Computed values

At the MACE-MPA-0 (machine-learned potential) level, IrPtCoAl3 [P4mm, tetragonal] (remark: doubtful: it relaxed to a cell whose proportions differ from the given one's by over 8%) shows a ΔEf of -0.82 eV per atom.